DFT results

Q: What does transition-state theory on RPBE with PBEsol's prefactor give for an isolated Rh adatom at an Bi-alloyed B-type step edge on Rh(111) (Bi in alternate edge sites) (remark: the same calculation in r2SCAN+rVV10 missed its lab check on barriers; the added element's arrangement is assumed)?
A: The rate per path of hopping on the terrace (25 °C) is 3.1e+09 s⁻¹, the rate per path of hopping on the terrace (100 °C) is 1.2e+10 s⁻¹ and the rate per path of hopping on the terrace (250 °C) is 5.1e+10 s⁻¹.

Task: estimate the transition-state theory on RPBE with r2SCAN+rVV10's prefactor result for an isolated Mn adatom at the B-type step (triangular microfacet) on Cu(111) (remark: the same calculation in r2SCAN+rVV10 missed its lab check on barriers; only a scale, as the barrier is under 3 kT).
Answer: rate per path of hopping on the terrace (25 °C) 6e+11 s⁻¹, rate per path of hopping on the terrace (100 °C) 7.3e+11 s⁻¹, rate per path of hopping on the terrace (250 °C) 9.1e+11 s⁻¹ and rate per path of hopping on the terrace (400 °C) 1e+12 s⁻¹